Calculated properties

[r²SCAN+rVV10] NdO2H [P2_1, monoclinic]: formation enthalpy = -2.79 eV atom⁻¹
[r²SCAN+U] MnCa2Cl6 [C2/m, monoclinic]: formation enthalpy = -2.34 eV atom⁻¹
[r2SCAN] ZrBa2NaN3 [P4/nmm, tetragonal], nonmagnetic calculation: formation enthalpy = -0.91 eV atom⁻¹
[PBE] Ca5I2O12 [P1, triclinic]: formation enthalpy = -1.86 eV atom⁻¹; vs experiment: Ca5I2O12 (phase not stated): formation enthalpy = -915 kcal/mol
[r²SCAN+rVV10] HgRb3F5 [C2/c, monoclinic]: formation enthalpy = -2.49 eV atom⁻¹
[r²SCAN+rVV10] ScBeCH [P-6m2, hexagonal]: formation enthalpy = -0.56 eV atom⁻¹
[r2SCAN] Li11BiO8 [P-3m1]: formation enthalpy = -1.84 eV atom⁻¹
[r²SCAN+rVV10] Pt2TlO3 [R-3m, rhombohedral]: formation enthalpy = -0.57 eV atom⁻¹
[r²SCANh] HgK2SiO4 [I-4, tetragonal]: formation enthalpy = -1.97 eV atom⁻¹
[r²SCAN+rVV10] VNbCl6 [P-31m, trigonal]: formation enthalpy = -1.65 eV atom⁻¹
[r2SCAN] orthorhombic MoSrO3: formation enthalpy = -2.64 eV atom⁻¹; vs experiment: MoSrO3 (Pm-3m): formation enthalpy = -295.6 kcal/mol (298 K)
[PBE] double perovskite Ca3TeO6: formation enthalpy = -2.37 eV atom⁻¹
[r2SCAN] half-Heusler BiMgLi: formation enthalpy = -0.54 eV atom⁻¹
[r²SCAN+rVV10] KNbCl6 [P312]: formation enthalpy = -1.75 eV atom⁻¹
[HSE06] LaLiO2 [P2_1/c, monoclinic]: formation enthalpy = -2.89 eV atom⁻¹
[r²SCAN+U] PdNiPbF6 [Pc, monoclinic]: formation enthalpy = -2.05 eV atom⁻¹